First-principles data

r²SCAN run on Ir2 Nd5 [C2/c] finished: mean Bader basin volume (Nd) = 26.2 Å³, mean Bader basin volume (Ir) = 35.7 Å³
HSE06 run on Fe3 O4 [P2/m] finished: calculated least direct gap = 1.14 eV
r²SCAN run on Ag6 F5 [C2/m] finished: nearest neighbours (Ag–F) = 2.39 Å
r²SCAN run on Sn1 Zn12 [I4/mmm] finished: volume = 15.6 Å³ per atom
r²SCAN run on Ni9InAl2 [P4/mmm] finished: states at the Fermi level = 0.57 per eV per atom
r2SCAN+rVV10 run on Mg1 Na2 Se4 U1 [P2/m] finished: site moments (U) = 1.99 μB
r²SCAN run on TaNb4Al [C2/m] finished: field gradient Vzz (Ta) = 6.41 ×10²¹ V/m², field gradient's asymmetry (Ta) = 0.78, quadrupole coupling size (Ta) = 491 MHz, highest NQR line (Ta) = 98.4 MHz, field gradient Vzz (Al) = -0.73 ×10²¹ V/m², field gradient's asymmetry (Al) = 0.48
r2SCAN+rVV10 run on Ge1 H2 I2 [C2/m] finished: electron mass within layers = 0.26 m_e, electron density of states mass = 0.59 m_e, effective density of conduction states at 300 K = 1.1e+19 per cm³, distance to the next conduction band = 0.37 eV, hole mass = 1.3 m_e, hole mass within layers = 0.89 m_e
r2SCAN+rVV10 run on Bi1 Sn1 Te2 [Cmcm] finished: states at the Fermi level per eV per atom of its element (Bi 6s) = 0.019, states at the Fermi level per eV per atom of its element (Bi 6p) = 0.72, states at the Fermi level per eV per atom of its element (Sn 5s) = 0.079, states at the Fermi level per eV per atom of its element (Sn 5p) = 0.16, states at the Fermi level per eV per atom of its element (Te 5s) = 0.034, states at the Fermi level per eV per atom of its element (Te 5p) = 0.26
r2SCAN+rVV10 run on C8H9CuF8N4Sb [P4/nmm] finished: electrons per atom (filled shells, F 2p) = 5.6, band centre from the valence band top (filled shells, F 2p) = -4.47 eV
r²SCAN run on Ni3 Y7 [P63mc] finished: electrons per atom (filled shells, Y 4d) = 2.1, band centre from the Fermi level (filled shells, Y 4d) = -1.43 eV, electrons per atom (filled shells, Ni 3d) = 8.9, band centre from the Fermi level (filled shells, Ni 3d) = -1.98 eV
r2SCAN+rVV10 run on Bi2 Pb4 S7 [R-3m] finished: calculated least direct gap with spin-orbit coupling = 0.36 eV